{"formula": "Cu2CdIn2Se5(010) surface", "sg": "Cm, no. 8", "case": "8.3 Å film", "xc": "DFT-PBEsol", "surface energy [J/m²]": 0.4}
{"formula": "CoPt2", "sg": "P-62m", "xc": "DFT-r2SCAN", "density of states within about 0.4 eV of the Fermi level [states/eV per atom]": 0.830, "spin polarisation near the Fermi level [%]": -61.58, "largest spin moment on one atom [μB]": 2.312}
{"formula": "Sc3P2", "sg": "Pnma, no. 62", "xc": "DFT-r2SCAN", "calculated band gap [eV]": 0.0}
{"formula": "CaInO2Cl(100) surface", "sg": "C2/m, no. 12", "case": "21.6 Å film", "xc": "DFT-PBEsol", "ionization energy [eV]": 6.4}
{"formula": "LaZrGe", "sg": "P4/nmm, no. 129", "case": "neutral zirconium antisite on the lanthanum site, 24-atom cell, from the pure elements", "xc": "DFT-HSE06", "remark": "doubtful: it includes the strain energy of another functional's geometry", "formation energy [eV]": 0.6}
{"formula": "CrMnCoSi", "sg": "F-43m", "xc": "MACE-MPA-0 (machine-learned potential)", "bulk modulus [GPa]": 157}
{"formula": "Ga8Te4Se3S", "sg": "P1, no. 1", "case": "substitutional lead on the gallium site (site 3 of 8), 1 in 16", "xc": "r²SCAN0", "remark": "doubtful: a missing or small moment may come from starting with too little spin, or none", "net spin moment of the cell [μB]": 0.000, "largest spin moment on one atom [μB]": 0.000}
{"formula": "Mg2VO4", "sg": "Fd-3m", "xc": "PBEsol+DMFT", "largest lasting moment of a d shell in the paramagnet [μB]": 0.972, "largest instantaneous moment of a d shell [μB]": 1.525}
{"formula": "ThOPo", "sg": "P4/nmm, no. 129", "case": "atomically thin sheet, 2 layers", "xc": "HISS", "calculated band gap [eV]": 1.5}
{"formula": "HfCoSi2", "sg": "Cmcm", "case": "(001) surface, 5.8 Å film", "xc": "DFT-PBEsol", "surface energy [J/m²]": 1.9}
{"formula": "V2CS", "sg": "R-3m, no. 166", "case": "substitutional iodine on the sulfur site, 1 in 7", "xc": "r²SCAN+SOC", "substitution energy [eV]": 3.3}
{"formula": "PdPt3Ni4Sn8", "sg": "I4mm", "xc": "PET-OMat-S (machine-learned potential)", "remark": "doubtful: the cell and its end members may not have kept one structure", "energy of mixing from PdNiSn2 and PtNiSn2 in the P4mm structure [meV/atom]": -0.007}
{"formula": "Hf2PdSi2", "sg": "C2/m, no. 12", "xc": "DFT-r2SCAN", "density of states within about 0.2 eV of the Fermi level [states/eV per atom]": 0.374}
{"formula": "CaTcF6(001) surface", "sg": "Fm-3m, no. 225", "case": "8.3 Å film", "xc": "HISS+SOC", "calculated band gap [eV]": 0.0}
{"formula": "Hf4Ru5Sn(110) surface", "sg": "P4/mmm, no. 123", "case": "9.1 Å film", "xc": "DFT-r2SCAN", "remark": "doubtful", "density of states within about 0.2 eV of the Fermi level [states/eV per atom]": 0.556}
{"formula": "Y4ZnC2Bi(11-20) surface", "sg": "P-6m2, no. 187", "case": "9.1 Å film", "xc": "r²SCAN+SOC", "work function [eV]": 2.9}
{"formula": "CuSO4", "sg": "P21/m, no. 11", "case": "atomically thin sheet, 1 layer", "xc": "optB86b-vdW+SOC", "remark": "not the ground state", "ionization energy [eV]": 7.3}
{"formula": "Mg5ZnGa2", "sg": "P63/mmc, no. 194", "case": "substitutional copper on the zinc site, 1 in 6", "xc": "DFT-r2SCAN", "remark": "doubtful", "substitution energy [eV]": -0.3}
{"formula": "perovskite CuSeO3", "sg": "Pnma", "case": "Te substituting for Se, 25% Te", "xc": "DFT-PBEsol", "net spin moment of the cell [μB]": 3.999, "largest spin moment on one atom [μB]": 0.585}
{"formula": "In8Sn3(100) surface", "sg": "C2/m, no. 12", "case": "10.2 Å film", "xc": "HSE12", "calculated band gap [eV]": 0.0}
{"formula": "A15 V3As", "sg": "Pm-3n, no. 223", "xc": "rMS-RPBEl", "density of states within about 0.4 eV of the Fermi level [states/eV per atom]": 0.727}
{"formula": "Cd2Hg2STe3", "sg": "Cm, no. 8", "case": "substitutional arsenic on the tellurium site (site 1 of 3), 8.33% As", "xc": "DFT-r2SCAN", "lattice constant a [Å]": 14.95, "lattice constant b [Å]": 4.504, "lattice constant c [Å]": 7.780, "mean distance from the doped site to its 4 nearest neighbours [Å]": 2.573, "change in volume per atom [%]": -1.758}
{"formula": "In3Ga4AlN8", "sg": "Pm, no. 6", "case": "neutral aluminum antisite on the gallium site (site 2 of 4), 32-atom cell", "xc": "DFT-r2SCAN", "mean outward shift of the defect site's first shell of neighbours [Å]": -0.052, "largest shift of a host atom [Å]": 0.057}
{"formula": "powellite (CaMoO4)", "case": "(101)-oriented surface, 9.5 Å film", "xc": "DFT-PBEsol", "electron affinity [eV]": 2.5}
{"formula": "Nb2WMo8", "sg": "C2/m, no. 12", "xc": "DFT-PBEsol", "bulk modulus [GPa]": 265}
{"formula": "VSnSe4", "sg": "P2/m, no. 10", "xc": "BEEF-vdW", "volume [Å³ per atom]": 26}
{"formula": "Ni3AgAl4", "sg": "P4/mmm", "case": "neutral Ni-on-Ag antisite, 32-atom cell, from the pure elements", "xc": "r²SCAN+rVV10", "formation energy [eV]": -0.6}
{"formula": "MgIrCoAl", "sg": "F-43m", "case": "Rh substituting for Co, 1 in 8", "xc": "optB86b-vdW", "density of states within about 0.4 eV of the Fermi level [states/eV per atom]": 0.693}
{"formula": "cinnabar (HgS)", "sg": "P3221", "xc": "CAM-B3LYP", "calculated widest gap near the Fermi level [eV]": 5.273, "calculated gap between filled and empty levels [eV]": 5.273, "measured": "band gap 2.0 eV (hexagonal, 300 K)"}
{"formula": "ScTaS4", "sg": "P2/m", "xc": "sX-LDA", "calculated smallest direct gap [eV]": 0.420}
{"formula": "Nb10MoWSn4", "sg": "I-42m, no. 121", "xc": "DFT-r2SCAN", "calculated band gap [eV]": 0.0}
{"formula": "wurtzite-stannite Cu2CdSnS4", "case": "substitutional bismuth on the cadmium site, 1 in 4", "xc": "DFT-PBEsol", "substitution energy [eV]": 1.8}